Calculated properties

Formula & Symmetry & System & Method & Remark & a_iso(²⁷Al) [MHz] & Axial part b of the aluminum-27 hyperfine interaction (A∥ = A_iso + 2b) [MHz] \\
\hline
sapphire (alumina) & - & molybdenum-for-aluminum substitution (Mo_{Al}), charge +2, spin 1/2, about C1 symmetry, nucleus: Al with 6 O at 1.83 to 2.00 Å, 3.58 Å from the atom with the most spin & r²SCAN on HSE06 geometries & the isotropic part lacks core polarization & 13.7 & 1.53 \\
wurtzite aluminum nitride & P6_3mc, hexagonal & boron-lithium pair (B_{Al}–Li_{Al}), charge 0, spin 1, about C1 symmetry, nucleus: Al with 4 N at 1.87 to 1.96 Å, 1.96 Å from the atom with the most spin & r²SCAN on HSE06 geometries & the isotropic part lacks core polarization & -12.7 & 0.30 \\